Computed values

At the r²SCAN level, Nb3Mo2Si3C (P63/mcm) shows a volume of 14.0 Å³ per atom.
At the r²SCANh level, TlAg16Al15Se24S8 (P1) shows a volume of 23.9 Å³ per atom.
At the RPBE level, Ti2BO (Cmcm) (compare: mixture) shows a volume in RPBE of 10.36 Å³ per atom, a formation energy in RPBE of -1.572 eV per atom and a largest moment on an atom in RPBE of 0.00 μB.
According to r²SCAN, the point defect H(i) in LiYMg6 (P-43m) has a binding energy of one added H atom of 1.11 eV, a volume that one added H atom takes up of 1.2 Å³ and a change of the cell's net moment with one H atom added of -2.65 μB.
At the r²SCAN+rVV10 level, the Ba2CuSi(0001) surface (R3m) shows a surface energy of 0.34 J/m².
According to r²SCAN, Ag4Si5O12 (I-4) has a volume of 23.0 Å³ per atom.
At the HSE06+D3 level, WO2(SeO4) (P21/c) shows a volume of 14.0 Å³ per atom.
According to r²SCAN, Hf5Nb4C6 (C2/m) has a volume of 13.9 Å³ per atom.
According to the study of a defect (r²SCAN, against HSE06's band edges), the point defect H(i) in Mg15TeSe2S12 (Imm2) has a defect's formation energy in mid-gap, under the growth that favours it of 2.22 eV.
According to r²SCAN, Be3ScN3 (R-3) has a shear modulus of 170 GPa and a Young's modulus of 400 GPa.
At the r²SCAN+U+rVV10 level, CrSiF6 (P-1) shows a density of 3.58 g/cm³ and an energy above competing phases of -30 meV/atom.
At the r²SCAN level, the FeIr2Be(331) surface (Fm-3m) shows a surface energy of 2.95 J/m².
At the r²SCAN+rVV10 level, CeThO4 (P63mc) shows a volume of 13.9 Å³ per atom.
At the r²SCAN+rVV10 level, D022 TaAl3 shows a bulk modulus of 145 GPa.
At the a hydrogen-like model (on r²SCAN's band mass) level, the point defect Br(Se) in Cd4Se3S (I-42m) (remark: a hydrogen-like estimate) shows a dopant donor level below the conduction-band bottom of 0.02 eV and a defect's deepest level, from the nearer band edge of 0.02 eV.
At the r²SCAN level, NdCdAsO (R-3m) shows a density of 6.98 g/cm³ and an energy above competing phases of 25 meV/atom.